{"compound": "HfSn3S4Se4", "space_group": "No. 6", "method": "PET-OMat-S+D3(BJ) (machine-learned potential)", "cell volume per atom [Å³/atom]": 24.1}
{"compound": "Sn2SiGe3", "space_group": "No. 44", "system": "(100) facet, 8.3 Å slab, dangling bonds saturated with H", "method": "PBE+rVV10L", "EA [eV]": 3.96}
{"compound": "cadmium tin oxide (CdSn5O6)", "space_group": "No. 25", "system": "substitutional N impurity at the O site (N_O) (site 1 of 4), 1-in-12 replacement", "method": "DFT (LDA)", "DOS near E_F (about ±0.4 eV) [states/eV per atom]": 0.123}
{"compound": "Mg-Zr-Ti-Bi compound MgZr2TiBi2", "space_group": "No. 71", "system": "(100) facet, 8.3-Å-thick slab", "method": "DFT-PBE", "DOS near E_F (about ±0.2 eV) [states/eV per atom]": 0.927}